Within r²SCAN+rVV10, the reaction Cl* → Cl(g) (desorption of a radical) at a surface As adatom on otherwise clean GaAs(111)B-2×2 (one As neighbor left uncapped, A_cell = 1.66 nm²) is found to have a length of the As-Cl bond before it breaks of 2.25 Å.